First-principles data

| formula | system | functional | remark | initial-state O 1s binding-energy shift (relative to its element's mean in the defect-free film) [eV] | initial-state O 1s binding-energy shift (relative to the same atom without the defect) [eV] |
|---|---|---|---|---|---|
| amorphous InGaZnO4 of low density (5.53 g/cm³) | O atom (bonded to 1 In and 2 Ga; 2.76 Å from the defect) (the higher in shift of 2 such) at an O vacancy holding one H (charge +1; as H on metal; the missing O was bonded to 2 In, 1 Ga and 1 Zn; nearest metals Ga at 1.7 Å, Zn at 2.0 Å, In at 2.6 Å, In at 2.9 Å and Ga at 3.2 Å) | DFT (r2SCAN) | not checked against measurements; a learned potential made the glass; without the cell's charged background, about 0.2 eV higher per unit of positive charge; with the core hole its sign may differ | 0.77 | 0.28 |